Q: What does optPBE-vdW give for Bi substituting for As (site 1 of 2) in Sc4As3Te [P63/mmc] (16.7% Bi)?
A: The N(E) within ~0.4 eV of E<sub>F</sub> is 0.397 states/eV per atom.

Task: estimate the r2SCAN+D3(BJ) result for an I dopant on a Te site in Te1 V2 [P4/nmm] (1-in-8 replacement).
Answer: N(E) within ~0.4 eV of E<sub>F</sub> 0.784 states/eV per atom

Q: What does r2SCAN+SOC give for Bi substituting for V in V3Ni [Pm-3n] (1 in 24)?
A: The N(E) within ~0.4 eV of E<sub>F</sub> is 1.179 states/eV per atom.

Q: What does DFT-HSE06 give for In substituting for Sn in Ti2NbSn [Fm-3m] (1 in 8)?
A: The N(E) within ~0.4 eV of E<sub>F</sub> is 0.605 states/eV per atom.

Task: estimate the MS-PBEl result for a Cd dopant on a Fe site in B2 CoFe (1-in-16 replacement).
Answer: N(E) within ~0.4 eV of E<sub>F</sub> 0.448 states/eV per atom, DOS spin polarization near E<sub>F</sub> -33.04 %, net spin magnetization integrated over the cell 71.88 μ_B and max. atomic spin moment m<sub>s</sub> 2.968 μ_B

Q: What does DFT-PBEsol give for Ag2 Al1 Pd4 [P1]?
A: The N(E) within ~0.4 eV of E<sub>F</sub> is 0.441 states/eV per atom and the formation energy referenced to the R-3 phases of Ag<sub>6</sub>Al and Pd<sub>6</sub>Al is -42.24 meV/atom.

Task: estimate the DFT-r2SCAN result for an Au dopant on a Ga site in Heusler Co<sub>2</sub>MnGa (1-in-8 replacement).
Answer: N(E) within ~0.4 eV of E<sub>F</sub> 0.802 states/eV per atom, DOS spin polarization near E<sub>F</sub> -14.35 %, net spin magnetization integrated over the cell 40.12 μ_B and max. atomic spin moment m<sub>s</sub> 3.202 μ_B

Task: estimate the HISS result for Ag12 Ba1 [C2/m] (remark: doubtful).
Answer: N(E) within ~0.4 eV of E<sub>F</sub> 0.226 states/eV per atom

Q: What does DFT-PBEsol give for a neutral vacancy on the Si sublattice (site 3 of 4) in C1 Ge1 Si2 [Pmc2<sub>1</sub>] (supercell of 32 atoms)?
A: The N(E) within ~0.4 eV of E<sub>F</sub> is 0.148 states/eV per atom.

Q: What does DFT-r2SCAN give for neutral interstitial Cd in Cd1 Cs2 F6 K1 [C2/m] (supercell of 30 atoms)?
A: The N(E) within ~0.4 eV of E<sub>F</sub> is 0.370 states/eV per atom.

Task: estimate the DFT-PBEsol result for a Pt dopant on an Ag site (site 1 of 3) in Ag5 Ir1 Sc6 [Immm] (1-in-10 replacement).
Answer: N(E) within ~0.4 eV of E<sub>F</sub> 0.787 states/eV per atom

Q: What does vdW-DF-cx give for Ca2Ir2RuAu [C2/m]?
A: The N(E) within ~0.4 eV of E<sub>F</sub> is 0.863 states/eV per atom.

Task: estimate the DFT-PBEsol result for Zr4GaN3 [P63/mmc].
Answer: N(E) within ~0.4 eV of E<sub>F</sub> 0.265 states/eV per atom

Task: estimate the DFT-PBEsol result for a Rh dopant on a Ti site in δ-TiN (1-in-16 replacement).
Answer: N(E) within ~0.4 eV of E<sub>F</sub> 0.463 states/eV per atom

Q: What does DFT-r2SCAN give for Cr1 Mn2 Ni1 [Fm-3m] (remark: doubtful)?
A: The N(E) within ~0.4 eV of E<sub>F</sub> is 0.649 states/eV per atom, the DOS spin polarization near E<sub>F</sub> is -7.50 % and the max. atomic spin moment m<sub>s</sub> is 3.795 μ_B.

Task: estimate the DFT-r2SCAN result for a Hf dopant on a La site (8-fold site) in Bi3 Cu1 La5 [P6<sub>3</sub>/mcm] (1-in-20 replacement) (remark: doubtful: a missing or small moment may come from starting with too little spin, or none).
Answer: N(E) within ~0.4 eV of E<sub>F</sub> 0.993 states/eV per atom